With r2SCANh, we obtain for W8Sr24PN31 (Cm, monoclinic) a computed Eg (with SOC) of 3.01 eV, a density of 5.32 g cm⁻³ and an energy above the lowest-energy combination of other phases of 60 meV per atom.
Calculations on RuZn8Mg31O40 (P4/mmm, tetragonal) with DFT-HSE06 yield a computed Eg (with SOC) of 2.59 eV.